DFT results

Formula & Space group & Method & Result \\
\hline
Sn$_2$CSi$_5$ & P-42m & r2SCAN & density ρ 3.996 g/cm³; average nearest-neighbor distance ⟨d$_{NN}$⟩ 2.202 angstrom; a-axis length 5.388 angstrom; c-axis length 5.580 angstrom; average nearest-neighbor distance at the 4-coordinate C site 2.027 angstrom \\
Cs3RbS2 & P-4m2 & PBEsol & computed direct band gap 2.007 eV \\